DFT results

crystal; space group; system; method; remark; result
GaF⁺ formation from gas-phase GaOF (e⁻ + GaOF → GaF⁺ + O + 2e⁻); -; -; PBE0-D3(BJ)//ωB97X-D3(BJ); not checked against measurements; thermodynamic energy threshold E_thr at 0 K 13.18 eV
hydrogen-passivated Si(100)-2×1 surface with a single H on every dimer atom; -; "F atom (in F4S, which has no bond to the surface; bonded to S; F-S 1.56 Å; one of 2 alike) of reacted SF6 (split into F4S (with no bond to the surface) and 2 × F (on Si)), adsorption density 0.85 nm⁻²"; HSE06 ΔSCF on r2SCAN+rVV10 geometries; "its lab check passed, but had no case like this; other products may be lower; less sure, as electrons probably drifted into a level that the hole pulls down"; F 1s core ionization energy (relative to the vacuum level of the surface with no adsorbate, calibrated using one experimental peak) 693.15 eV
SnHCl + Cl⁻ channel of DEA to gaseous SnHCl2; -; -; r2SCAN-D4//ωB97X-D3(BJ); not checked against measurements; thermodynamic energy threshold E_thr at 0 K -0.93 eV
In-Ga-Zn oxide (amorphous, 2:1:2 metal atomic ratio); -; "O atom (bonded to 1 Ga and 3 Zn; 2.91 Å from the defect) at interstitial H (charge -1; as a hydroxyl; nearest metals Zn at 2.3 Å, Ga at 2.5 Å, Ga at 2.5 Å, Zn at 2.6 Å and Zn at 2.8 Å)"; r²SCAN; "not checked against measurements; a learned potential made the glass; metals trap two of the electrons, and in HSE06 such forms are almost never as stable as charge +1; without the cell's charged background, about 0.2 eV higher per unit of positive charge; with the core hole its sign may differ"; "initial-state ΔBE(O 1s) vs. the O mean in the defect-free film 0.04 eV; initial-state chemical shift of the O 1s XPS binding energy from the same atom's defect-free value -0.20 eV"
BaAl2Si2; Cmcm; DFT-r2SCAN optimised structure, a_0 < c_0 < b_0; r2SCAN+SOC + Boltzmann transport with a constant relaxation time; the same calculation in r2SCAN missed its lab check on Hall coefficients for a constant mean free path; "ordinary R_H at 295 K (H ∥ a, low-field limit, negative if electron-like) 10.2 ×10⁻¹⁰ m³/C; normal Hall coefficient at 295 K (low field along b, negative for n-type conduction) -23.5 ×10⁻¹⁰ m³/C; weak-field ordinary Hall constant at 295 K for a c-axis field (positive if hole-like) -0.785 ×10⁻¹⁰ m³/C; ordinary Hall coefficient R_0 in the weak-field limit at 295 K, averaged over directions (negative for electron-like carriers) -4.67 ×10⁻¹⁰ m³/C"
the reaction Me-amd* + O* → CH3NC(CH3)NCH2* + OH* on Ir(111); -; Me-amd: N,N'-dimethylacetamidinate; optB88-vdW//rev-vdW-DF2; not checked against measurements; surface reaction energy ΔE, each adsorbate in its own cell 0.00 eV
Ni3Si; Pm-3m; H at a vacancy trap on the Ni sublattice; r²SCAN; not checked against measurements; "log₁₀ c_v for 50% H trapping at 100 °C (c_v in vacancies per host atom) -7.3; log₁₀ c_v for 50% H trapping at 400 °C (c_v in vacancies per host atom) -4.5; log₁₀ c_v for 50% H trapping at 800 °C (c_v in vacancies per host atom) -3.2"
amorphous InGaO_x (In/Ga = 1/5); -; "O atom (bonded to 3 Ga; 3.14 Å from the defect) at interstitial H (charge -1; as H on metal; nearest metals Ga at 1.5 Å, Ga at 2.5 Å, In at 2.5 Å, Ga at 3.0 Å and Ga at 3.2 Å)"; LAK on r2SCAN geometries; "such values missed their lab check; a learned potential made the glass; usually not the lowest form at this charge; includes a lasting rearrangement of the glass"; C_Q (e²qQ/h) of ¹⁷O 4.18 MHz
the gas-phase reaction WCp2H2 + HF → WCp2HF + H2; -; -; PBE0-D3(BJ); "not checked against measurements; the barrier from the reactants' complex may be much higher"; "ΔH^‡ at 298 K for one step, referenced to isolated reactants 169.3 kJ/mol; entropy of activation at 298 K and 1 bar (elementary step, from separated reactants) -127 J/(mol K)"
CoSi2; Fm-3m; C1 (fluorite) structure, fully relaxed tensile deformation in the [100] direction; r²SCAN; "run without spin, though a magnetic state lies lower at the highest stress; past the first instability in r2SCAN"; "transverse strain ε_[010] under an applied tensile strain of 15% -4.9 %; transverse strain ε_[010] under an applied tensile strain of 17.5% -5.5 %; transverse strain ε_[010] under an applied tensile strain of 20% -6.1 %; transverse strain ε_[010] under an applied tensile strain of 22.5% -6.6 %; transverse strain ε_[010] under an applied tensile strain of 25% -7.0 %; transverse strain ε_[010] under an applied tensile strain of 27.5% -7.4 %"
TiN(100) (clean surface); -; "reaction Ru(tmm)(CO)3 → Ru(tmm)(CO)2* + CO* (Ru(tmm)(CO)3 = tricarbonyl(trimethylenemethane)ruthenium) at a full inhibitor layer of trimethoxy(propyl)silane (bound by Si(nPr)(OMe)3 → SiC5H13O2* + CH3O*; 1.7 per nm²), less one molecule per cell,, 1.78 nm² periodic slab model"; r2SCAN+rVV10; -; "transition-state Bader charge of the reacting Ti atom 1.87 e; transition-state Bader charge of the reacting Ru atom 0.69 e; transition-state Bader charge of the reacting C atom 0.79 e"
low-density amorphous structure of InGaZnO4 at 5.24 grams per cubic centimetre; -; "O atom (bonded to 1 In, 1 Ga and 1 Zn; 2.95 Å from the defect) at an O vacancy holding two H (charge 0; as two H on metals; the missing O was bonded to 2 Ga and 2 Zn; nearest metals Ga at 1.8 Å, Zn at 2.1 Å, Ga at 2.7 Å, Zn at 2.7 Å and Zn at 3.6 Å)"; r²SCAN; "such values missed their lab check; a learned potential made the glass; includes a lasting rearrangement of the glass"; "C_Q (e²qQ/h) of ¹⁷O 4.71 MHz; electric field gradient asymmetry parameter 0.21"
amorphous GaZnO_x (Ga/Zn = 1/5); -; "O atom (bonded to 3 Zn; 3.64 Å from the defect) at interstitial H (charge -1; as H on metal; nearest metals Zn at 1.6 Å, Zn at 2.7 Å, Zn at 2.8 Å, Zn at 3.0 Å and Zn at 3.2 Å)"; LAK on r2SCAN geometries; "such values missed their lab check; a learned potential made the glass; usually not the lowest form at this charge; includes a lasting rearrangement of the glass"; C_Q (e²qQ/h) of ¹⁷O 4.20 MHz
GaBr3⁻/GaBr3(thf) DEA channel (gas phase, intact THF as the neutral fragment); -; thf: tetrahydrofuran; B2GP-PLYP-D3(BJ)//ωB97X-D3(BJ); not checked against measurements; thermodynamic energy threshold E_thr at 0 K -0.75 eV
Sc-substituted wurtzite AlN (25% cation-site substitution); -; biaxially strained (+2%) (0001) film, single Al36Sc12N48 SQS, coherent polarization reversal through the layered hexagonal phase; r2SCAN+rVV10; -; "saddle-point volume per cation site 20.43 Å3; c/a at the transition state 1.332; computed E_gap (at the transition state) 2.04 eV"
VAl3(1 0 3) surface; I4/mmm; outer planes as cut: Al/Al/Al/V at depths of 0.0/0.6/1.1/1.7 Å, axes: 3.8 × 3.8 × 8.3 Å; optB88-vdW//rev-vdW-DF2; not checked against measurements; E_vac − E_F 3.97 eV
wurtzite Al0.67Sc0.33N with Ga on 50% of the cation sites; -; stress-free, one quasi-random Ga24Sc16Al8N48 cell, single domain; r²SCAN; not checked against measurements; "elastic stiffness coefficient c11 (Voigt notation) 291 GPa; elastic stiffness coefficient c12 (Voigt notation) 140 GPa; elastic stiffness coefficient c13 (Voigt notation) 123 GPa; elastic stiffness coefficient c33 (Voigt notation) 234 GPa; elastic stiffness coefficient c44 (Voigt notation) 83 GPa"
gas-phase dissociation ZrMeF3 → ZrF3 + CH3; -; -; ωB97M-V//ωB97X-D3(BJ); not checked against measurements; 0 K bond dissociation energy 3.17 eV
gaseous RuMe(CO); -; name: carbonyl(methyl)ruthenium; CCSD(T)//ωB97X-D3(BJ); "not checked against measurements; a ground state's spin is unsure"; "EA_ad 1.26 eV; vertical detachment energy of the anion 1.97 eV"
electron-impact ion-pair formation from gas-phase AlF2I giving AlFI⁺ and F⁻; -; -; PBE0-D3(BJ)//ωB97X-D3(BJ); not checked against measurements; thermodynamic energy threshold E_thr at 0 K 10.92 eV
the reaction TiCl4* + AlI2* → AlClI2* + TiCl3* on Al-terminated γ-TiAl(110); -; -; harmonic transition-state theory on RPBE//rev-vdW-DF2; "may include the slab's own magnetism; further bonds break past the saddle"; log10 of the reverse rate coefficient in s⁻¹ per surface site at 300 °C, for unit coverages of the reacting species 10.1
non-crystalline ZrO2; -; one H2O molecule; r2SCAN on r2SCAN+rVV10 geometries; "not checked against measurements; a learned potential made the glass; for the intact gas, which may also react with the glass"; dissolution energy at the most favourable site (referenced to the free gas, negative for binding, 5-cell median) -0.61 eV
aqueous cleavage of the Si-N bond of SiF3-NHSiH3 (a cluster model of silicon nitride) by water (helped by NH4⁺); -; 3 extra explicit H2O, [etchant] = 1 M, associative pathway; r2SCAN-D4/SMD//B3LYP-D4; "this method missed its lab check; the change with temperature is unreliable; ωB97M-V's Si-N barriers are far below those from measured etch rates"; per-bond log10 TST rate (rate in s⁻¹) for 1 M etchant at T = 80 °C 7.0
amorphous In-Zn oxide (In:Zn = 1:5); -; "O atom (neighbours Zn at 1.96 Å (which has 4 O), Zn at 1.98 Å (4 O), Zn at 1.99 Å (4 O), In at 2.21 Å (4 O); 3.1 Å from the defect) at an O vacancy (charge +1; the missing O was bonded to 1 In and 3 Zn; nearest metals Zn at 2.0 Å, In at 2.0 Å, Zn at 2.3 Å, Zn at 2.4 Å and Zn at 3.6 Å)"; r²SCAN; "not checked against measurements; a learned potential made the glass; this form is never the stable one in HSE06"; "contact hyperfine parameter for O-17 -30.3 MHz; ¹⁷O hyperfine coupling A_xx (smallest-magnitude principal value) -21.6 MHz; principal ¹⁷O hyperfine coupling constant of intermediate magnitude -21.7 MHz; largest-magnitude principal value of the ¹⁷O hyperfine tensor -47.7 MHz"
O vacancy holding two H in amorphous In-Zn oxide (In:Zn = 2:1); -; mean across sites, E_F at CBM, reservoirs ½O2 and ½H2; HISS; "a learned potential made the glass; not checked against measurements"; "defect formation energy E^f[X^q] for q = +2 2.21 eV; defect formation energy E^f[X^q] for q = 0 3.52 eV"
3C-SiC; F-43m; Bi on Si's site, charge +1, no free-carrier scattering, 1e20 defects/cm³; HSE06 (partly with r2SCAN force constants) + T-matrix and Boltzmann transport; "the same calculation in r2SCAN missed its lab check on dopants that give free carriers; the defect's scattering is probably a little low; from a small supercell, whose images affect the defect strongly"; "relative reduction in κ_ph (300 K) 68 %; increase in inverse thermal conductivity at room temperature 3.9 m K/kW"
non-crystalline Si3N4 functionalized with NH2 at 4.3 groups/nm² and NH at 4.3 groups/nm²; -; "F atom (in F5Mo; bonded to Mo; F-Mo 1.92 Å) of reacted MoF6 (split into F5Mo (on N) and F (on Si)), adsorption density 0.86 nm⁻²"; r2SCAN ΔSCF on r2SCAN+rVV10 geometries; "not checked against measurements; one small patch, and a learned potential made the glass; the surface is metastable, as it has a lower form; other products may be lower"; F 1s initial-state shift vs. Mo-bound F in MoF6(g) -4.58 eV
fluorinated wurtzite ZnO(10-10), with 11.9 F per nm²; -; "surface Zn atom (bonded to 3 O and F, and to O of the adsorbate; 2.5 Å below the adsorbate-free surface's top heavy atom) beside reacted HCOOH (split into CHO2 (on Zn) and H (on O)), adsorption density 0.75 nm⁻²"; HSE06 ΔSCF on r2SCAN+rVV10 geometries; "its lab check passed, but had no case like this; the surface is metastable, as it has a lower form; other products may be lower"; ΔE_B(Zn 2p3/2) relative to the substrate line 0.50 eV
monoclinic HfO2; P2_1/c; Nb_Hf-V_O complex, 4-fold Hf-coordinated O site, mean distance 2.20 Å, total magnetic moment 1 μB for q = 0 and 2 μB for q = -1; HSE06; "the host also self-traps holes; such values missed their lab check"; full width at half maximum of the emission band at 0 K for hole capture at charge -1 0.50 eV
the 180° domain wall on (10-10) in wurtzite Al0.500Mg0.250Hf0.250N; -; the zigzag inversion boundary IDB*, one random arrangement of 216 sites; PBEsol on r2SCAN+rVV10 geometries; not checked against measurements; "wall energy 149 mJ/m²; mean barrier for uniform one-step translation of the domain wall without kinks or nuclei 201 mJ/m²"
body-centered cubic Ta; -; V_Ta-mediated Mg_Ta diffusion, path: the lowest for long-range travel; RPBE; "a rival form or path lies close; the same calculation in PBEsol missed its lab check"; "minimum eigenvalue of ΔP_ij = P_ij(saddle) − ⟨P_ij(ground state)⟩, averaged over orientations, P being the elastic dipole tensor (positive for expansion) -2.9 eV; middle principal value of the elastic dipole difference between the transition state and the orientational average of the ground state, positive for expansion 1.6 eV; max. principal value of the migration dipole tensor, transition state minus orientational average of the ground state (> 0 for expansion) 3.4 eV"
AlMe2Cl on clean ZrN(100); -; adsorbed as the whole molecule, 0.73 per square nanometre; r2SCAN+rVV10; this method missed its lab check; adsorption energy referenced to half a gas-phase [AlMe2Cl]2 molecule -2.20 eV